According to ωB97M-V/SMD//B3LYP-D4 with no outer waters, the aqueous conversion of [In(C2H3O2)2(H2O)4]⁺ (octahedral, singlet, ligand bound by 2 carboxyl O) to [In(C2H3O2)2(H2O)5]⁺ (pentagonal bipyramidal, singlet, ligand bound by 2 carboxyl O) (balanced by liquid water; ligand, in any protonation state: acetate) (remark: not checked against measurements) has a standard Gibbs energy change at 25 °C of 19.3 kJ/mol.
At the r²SCAN+rVV10 level, a surface Mo atom (bonded to O and 10 Mo, and to N of the adsorbate; 0.9 Å below the adsorbate-free surface's top heavy atom; one of 2 alike) beside the adsorbed product of the step Ti(NMe2)4 → Ti(NMe2)3* + NMe2* on Mo(110), with half a layer of O in threefold hollows (2×1) (coverage 0.89 per nm²) (remark: the product may have lower forms) shows a bond length Mo-O of 2.17 Å, a shortest bond length Mo-Mo of 2.57 Å, a longest bond length Mo-Mo of 3.35 Å and a bond length Mo-N (to the adsorbate) of 2.35 Å.
At the HSE06 on r²SCAN geometries level, an In atom (neighbours O at 2.12, 2.13, 2.18 and 2.32 Å; nearest metal Ga at 2.97 Å; 1.69 Å from the defect) with the most spin in its sphere at an O vacancy holding one H (charge 0; as H on metal; the missing O was bonded to 1 In, 1 Ga and 1 Zn; nearest metals In at 1.7 Å, Zn at 2.2 Å, Zn at 3.2 Å, In at 3.4 Å and Ga at 3.4 Å) in amorphous InGaZnO4 of low density (4.75 g/cm³) (remark: a learned potential made the glass; this form is never the stable one in HSE06) shows a net s spin on the atom (in its PAW sphere) of 0.204 electrons, a net p spin on the atom (in its PAW sphere) of 0.096 electrons and a net d spin on the atom (in its PAW sphere) of 0.002 electrons.
At the RPBE//r²SCAN+rVV10 level, a neutral As atom on Ge's site in hydrogen-covered germanium (111) surface (surface cell area 1.25 nm²) (remark: r2SCAN+rVV10 missed its lab check) shows a segregation energy from the eighth atomic layer to the top atomic layer (negative if favourable) of 0.22 eV, a segregation energy from the eighth atomic layer to the second atomic layer (negative if favourable) of 0.13 eV, a segregation energy from the eighth atomic layer to the third atomic layer (negative if favourable) of 0.07 eV, a segregation energy from the eighth atomic layer to the fourth atomic layer (negative if favourable) of 0.04 eV and a segregation energy from the eighth atomic layer to the top atomic layer, with that site's H gone to the gas as ½ H2 (negative if favourable) of -1.08 eV.
According to PBEsol on r²SCAN geometries, Cd_i in amorphous InGaZnO4 (charge +2, Fermi level at the gap centre, ⟨lowest-energy site⟩ averaged over the simulation cells) (remark: not checked against measurements; a learned potential made the glass; the glass settled further in some cells) has a solution energy (against bulk Cd) of -1.96 eV and a solution energy (against a free Cd atom) of -3.16 eV.
At the LAK on r²SCAN geometries level, a Ga atom (neighbours O at 1.85, 1.89, 1.95 and 2.32 Å; nearest metal Ga at 2.89 Å; 2.04 Å from the defect) with the most spin in its sphere at an O vacancy holding one H (charge 0; as H on metal; the missing O was bonded to 3 Ga; nearest metals Ga at 1.6 Å, Ga at 2.0 Å, Ga at 2.1 Å, Ga at 3.3 Å and Ga at 3.4 Å) in amorphous-phase Ga2O3 (remark: a learned potential made the glass; this form is never the stable one in HSE06) shows a net s spin on the atom (in its PAW sphere) of 0.094 electrons, a net p spin on the atom (in its PAW sphere) of 0.084 electrons and a net d spin on the atom (in its PAW sphere) of 0.012 electrons.
According to rev-vdW-DF2, the band of the bend of SiH bonded to Ge and two Si (2 modes per cell) at the reacting site after the step Si2H6(g) → Si2H5* + H* (at two bonded surface atoms (bare Ge and bare Ge)) on otherwise hydrogen-covered silicon (110) face (1.3 nm² supercell) (remark: not checked against measurements; the product may have lower forms) has an infrared intensity (per cell, field normal to the surface) of 2.0 km/mol.
According to transition-state theory on optB88-vdW//r²SCAN+rVV10, tricarbonyl(trimethylenemethane)ruthenium adsorbed on a full inhibitor layer of aniline (bound by aniline + OH* → C6H6N* + H2O; 3.8 per nm²) on OH-terminated disordered RuO2 layer on Ru(0001) at 3.8 OH/nm², modelling native ruthenium oxide (10 Pa gas pressure, 1.57 nm² cell) (remark: not checked against measurements; its electronic state is in doubt; one patch of a glass that a learned potential made; with estimated vibrations) has a log10 of the equilibrium fractional coverage by the intact molecule, ignoring reactions (250 °C) of -8.2.
At the r2SCAN level, an O atom (bonded to 3 In and 1 Ga; 3.83 Å from the defect) at interstitial H (charge -1; as H on metal; nearest metals Ga at 1.8 Å, In at 1.8 Å, In at 2.9 Å, Ga at 3.0 Å and Ga at 3.3 Å) in amorphous indium-gallium oxide (2:1 In:Ga) (remark: such values missed their lab check; a learned potential made the glass; usually not the lowest form at this charge) shows a quadrupole coupling C_Q of ¹⁷O of -1.50 MHz and a field-gradient asymmetry η of 0.59.
According to r²SCAN+rVV10//rev-vdW-DF2, c-[C(CHCH)CCHCHCH]* + O* → c-[C(CHC)CCHCHCH]* + OH* on Rh(211) (remark: not checked against measurements; the slab's lower magnetic state isn't used) has a reaction energy (each species adsorbed separately) of -0.29 eV.
According to r2SCAN, an O atom (bonded to 3 In at 2.02 to 2.15 Å) in amorphous In-Ga-Zn-O (In:Ga:Zn = 5:1:3) (pristine structure from quench run 3) (remark: such values missed their lab check; a learned potential made the glass) has a quadrupole coupling C_Q of ¹⁷O of 4.75 MHz and a field-gradient asymmetry η of 0.54.
According to rev-vdW-DF2, CHCHCHC adsorbed on Si-terminated ZrSi2(021) (axes c < a < b) has a net Bader charge on the adsorbate of -2.67 e, a work function change on adsorption (one adsorbate per 0.92 nm²) of -0.58 eV and a highest harmonic wavenumber of the adsorbate of 3092 cm-1.
According to LAK, Cl_O in the Pt(111)–m-HfO2(010)–Pt(111) capacitor stack (at interface 1, 2.1 Å away from the last atomic plane of the electrode, bonded to 2×Hf and 1×Pt, 9.4×10¹³ cm⁻²) (remark: one site in one model; run without spin) has a number of Bader electrons that the electrode gains from the defect of 0.38 and a Bader charge of the Cl atom of -0.66 e.
According to ωB97M-V//ωB97X-D3(BJ), dissociative electron ionisation of an isolated HfH3(SH) molecule into HfH2(SH)⁺, atomic hydrogen and 2 outgoing electrons (remark: not checked against measurements) has a thermochemical threshold energy at 0 K of 10.50 eV.
According to rev-vdW-DF2, cyclo[CCHCH(O)CHCHCH] adsorbed on Ir(111) has a net Bader charge on the adsorbate of -0.65 e, a work function change on adsorption (one adsorbate per 1.03 nm²) of -0.87 eV and a highest harmonic wavenumber of the adsorbate of 3065 cm-1.
At the r²SCAN + T-matrix and Boltzmann transport level, N on O's site in α-Al2O3 (space group R-3c) (charge +5, N relaxed off the site, like an interstitial beside a vacancy, no free-carrier scattering, averaged over directions) (remark: this method missed its lab check on dopants that give free carriers; the defect's scattering is probably a little low) shows a lattice thermal conductivity at 300 K (1e17 defects/cm³) of 39.5 W/(m K), a lattice thermal conductivity at 300 K (1e18 defects/cm³) of 39.2 W/(m K), a lattice thermal conductivity at 300 K (1e19 defects/cm³) of 36.7 W/(m K), a lattice thermal conductivity at 300 K (1e20 defects/cm³) of 25.4 W/(m K) and a lattice thermal conductivity at 300 K (1e21 defects/cm³) of 11.9 W/(m K).